1. AbbA BccB-stacked parallel GaSe bilayer, under a vertical pressure of 4 GPa, sites lettered from the bottom, anions in capitals: DFT (LDA) (remark: not checked against measurements) valence-band maximum (VBM) vs. vacuum above the slab -5.378 eV, energy of the conduction band bottom with the top-side vacuum level set to zero -4.051 eV
2. bilayer of α-In2Se3-type Al2Se3 (fourfold side down) in AbBcA BaAcB stacking, sites lettered from the bottom, anions in capitals: HSE06 on r2SCAN+rVV10 geometries (remark: not checked against measurements) top of the valence band at 0.24 of the distance from Γ to M referred to the vacuum level above -7.111 eV, layer-resolved VBM weight (layer 1, numbered bottom to top) 0.00 %, layer-resolved VBM weight (layer 2, numbered bottom to top) 100 %, E<sub>C</sub>(M) − E<sub>vac</sub>,top -6.661 eV, fraction of the CBM probability density in layer 1 from the bottom 99 %, fraction of the CBM probability density in layer 2 from the bottom 1 %
3. heterobilayer of PtSSe over SnS<sub>2</sub>, stacked AbC BaC, with atomic planes Se, Pt, S from the bottom up in the upper layer, sites lettered from the bottom, anions in capitals, strained to a common lattice: rev-vdW-DF2 with spin-orbit coupling (remark: not checked against measurements; rough, as the gap is nearly or fully closed) E<sub>VBM</sub> relative to the top-surface vacuum level, at k = Γ + 0.41(K − Γ) -6.439 eV, layer-resolved VBM weight (layer 1, numbered bottom to top) 1 %, layer-resolved VBM weight (layer 2, numbered bottom to top) 99 %, E<sub>C</sub>(M) − E<sub>vac</sub>,top -6.295 eV, fraction of the CBM probability density in layer 1 from the bottom 98 %, fraction of the CBM probability density in layer 2 from the bottom 2 %
4. 6-layer stack of BN in Ab Bc Ca Ab Ca Ab stacking, sites lettered from the bottom, anions in capitals: optB86b-vdW (remark: not checked against measurements) valence-band maximum (VBM) vs. vacuum above the slab -5.577 eV, energy of the conduction band bottom with the top-side vacuum level set to zero -1.597 eV
5. a bilayer of GaSe-type In2SeTe (Te-In-In-Se from the bottom) on GaSe-type In2SeTe (Se-In-In-Te from the bottom) in AbbA BaaB stacking, sites lettered from the bottom, anions in capitals: HSE06 on r2SCAN+rVV10 geometries (remark: not checked against measurements) E<sub>VBM</sub> relative to the top-surface vacuum level, at k = Γ + 0.19(K − Γ) -5.948 eV, layer-resolved VBM weight (layer 1, numbered bottom to top) 50 %, layer-resolved VBM weight (layer 2, numbered bottom to top) 50 %, CBM energy at the Γ point referenced to the top-surface vacuum level -4.363 eV, fraction of the CBM probability density in layer 1 from the bottom 50 %, fraction of the CBM probability density in layer 2 from the bottom 50 %
6. an α-In2Se3-type monolayer of AlGaSeTe2 (Te-Al-Se-Ga-Te from the bottom), relaxed from a polar start, fourfold metal below and sixfold above: PBEsol with spin-orbit coupling (remark: not checked against measurements; the polar form is unstable; another form is lower than the polar one) vacuum-aligned VBM at Γ (upper-side vacuum) -5.119 eV, E<sub>C</sub> − E<sub>vac</sub> (vacuum above, CBM at k = Γ + 0.96(M − Γ)) -4.851 eV
7. AbC–AbbA-stacked parallel van der Waals heterobilayer of GaSe-type InS on ZrSe<sub>2</sub>, sites lettered from the bottom, anions in capitals, strained to a common lattice: optB86b-vdW (remark: not checked against measurements) valence-band maximum (VBM) vs. vacuum above the slab -5.861 eV, energy of the conduction band bottom with the top-side vacuum level set to zero -5.305 eV
8. a parallel bilayer of MoSi2N4 in AbBcBbA BcCaCcB stacking, at -2% biaxial strain, sites lettered from the bottom, anions in capitals: HSE06 on r2SCAN+rVV10 geometries (remark: not checked against measurements) vacuum-aligned VBM at Γ (upper-side vacuum) -6.044 eV, layer-resolved VBM weight (layer 1, numbered bottom to top) 86 %, layer-resolved VBM weight (layer 2, numbered bottom to top) 14 %, CBM energy at the K point referenced to the top-surface vacuum level -3.216 eV, fraction of the CBM probability density in layer 1 from the bottom 0.00 %, fraction of the CBM probability density in layer 2 from the bottom 100 %